Computed values

## C40 VSi2 (space group P6222)
DFT (r2SCAN) results
unit-cell parameter a: 4.534 angstrom
c: 6.322 angstrom
ρ: 4.741 g/cm3
average nearest-neighbor distance: 2.472 angstrom
average nearest-neighbor distance around Si (CN = 10): 2.561 angstrom
experiment: a = 4.6, c = 6.4 Å (hexagonal), density = 4.71 g/cm³ (C40, calculated from X-ray cell)

## Cd2 Hg1 Se6 Zn3 (space group P3m1), neutral H(i), simulation box of 36 atoms
DFT (r2SCAN) results
maximum atomic displacement in the host lattice: 0.508 angstrom

## Cu2 O4 Zn1 (space group Fd-3m)
MN15-L results
magnetic moment per atom: 0.6 μ_B/atom

## Ge1 Hf1 O8 Sn2 (space group Cm), neutral Hf(i), simulation box of 36 atoms
DFT-PBEsol results
remark: doubtful
theoretical largest energy gap near the Fermi level: 1.684 eV

## Pt7 Rh3 (space group C2/m)
hybrid DFT (HSE06) results
mean density of states in a window of roughly ±0.2 eV centred on E_F: 1.285 states/eV per atom

## Mo3 O8 Zn2 (space group P6_3mc), W(Mo), sublattice concentration 1/6
PBEsol+DMFT results
remark: doubtful: this method may have relaxed the cell to another structure than the given one
largest long-lived d-shell local moment in the paramagnetic state: 0.046 μB
max. instantaneous d moment: 1.583 μB

## Co3 V1, (0001) thin film, thickness ~14 Å, Fe replacing the outermost Co atoms
DFT (r2SCAN) results
remark: doubtful
mean density of states in a window of roughly ±0.2 eV centred on E_F: 0.620 states/eV per atom
spin polarization P close to the Fermi level: -76.74 %
maximum spin magnetic moment on a single atom: 2.585 μB

## Pd3 Se2 (space group Cmcm), (100) surface, slab thickness = 5.4 Å
hybrid DFT (HSE06) results
work function φ: 5.0 eV

## TaRhNiCu (space group I-4m2), (100) surface, 7.6 Å film
DFT (r2SCAN) results
mean density of states in a window of roughly ±0.2 eV centred on E_F: 0.812 states/eV per atom

## Ti1 Zn1 Zr4 (space group P4/mmm), (110) surface, slab thickness = 6.5 Å
SG4 results
work function φ: 3.8 eV

## Ac1 N4 P1 Zn2 (space group I-42m), O(N), sublattice concentration 1/16
hybrid DFT (HSE06) results
theoretical largest energy gap near the Fermi level: 2.406 eV
theoretical energy separation between the highest filled and lowest empty states: 0.000 eV

## Au1 Cl1 Cs1 F2 (space group C2/m)
SCAN+rVV10 results
remark: doubtful
electron band mass: 6.06 m_e

## Al2 Ir1 V1 (space group Fm-3m)
MACE-MPA-0 (machine-learned potential) results
E_form: -0.5 eV per atom

## Mg2Pd5Al (space group Pbam), (100) surface, 13.5 Å film
r2SCAN+SOC results
remark: doubtful: it includes the strain energy of another functional's geometry
surface energy σ: 1.6 J m-2

## Ta3NbV6Si6 (space group Amm2)
vdW-DF2 results
mean density of states in a window of roughly ±0.4 eV centred on E_F: 0.739 states/eV per atom

## orthorhombic lead dichloride, (001) surface, slab thickness = 10.0 Å
DFT-PBEsol results
surface energy σ: 0.3 J m-2

## Ga3VO7 (space group R3m), Ge substituting for Ga, 1 in 9
MGGAC results
net spin magnetic moment per cell: 0.980 μB
maximum spin magnetic moment on a single atom: 0.950 μB

## Ba2MgO3 (space group C2/c)
DFT-PBEsol results
average volume per atom: 17 Å³/atom

## Rb2 Sc1 Se4 Y1 (space group P2/m), Hf(Sc), sublattice concentration 1/4
DFT (r2SCAN) results
unit-cell parameter a: 7.122 angstrom
lattice parameter b: 4.106 angstrom
c: 8.281 angstrom
mean distance between the dopant and its 6 nearest neighbours: 2.730 angstrom
change in cell volume per atom: -0.594 %

## Co1 Pd2 (space group I4/mmm), (001) surface, slab thickness = 22.2 Å
DFT (r2SCAN) results
mean density of states in a window of roughly ±0.2 eV centred on E_F: 0.698 states/eV per atom
spin polarization P close to the Fermi level: -56.60 %
maximum spin magnetic moment on a single atom: 2.262 μB

## C2 Ta3 (space group R-3c), (10-11) surface, slab thickness = 9.0 Å
HSE03 results
remark: doubtful: it includes the strain energy of another functional's geometry
surface energy σ: 3.5 J m-2

## In2 La1 Ni9 (space group P4/mbm)
optPBE-vdW results
magnetic moment per atom: 0.1 μ_B/atom

## La8 Pt2 Ru3 (space group P-1), neutral Pt(La) (next to 2 Pt and 2 Ru), 26-atom supercell, elemental reference states
DFT (r2SCAN) results
defect formation energy: 0.6 eV

## Ba1 Bi1 O6 Pt1 (space group P312), neutral H(i), 27-atom supercell, elemental reference states
OFR2 results
remark: doubtful: it includes the strain energy of another functional's geometry
defect formation energy: -1.5 eV